Computed values

We ran r2SCAN+rVV10 on strontium hexafluorozirconate (SrZrF6) (Cmme) and found that its electrons' distance to the next band at their edge is 0.36 eV, its holes' least distance to the next band, among the states near their edge is 0.00 eV, its hole mass in the lightest direction is 2.60 mₑ, its hole mass in the heaviest direction is 7.26 mₑ, its distance from the holes' edge to the other spin's is 0.00 eV and its holes' distance to the next band at their edge is 0.25 eV.

When ordered Mg0.5Cd0.5Se (Pna2_1) is calculated with r²SCAN, the volume is 27.4 Å³/atom.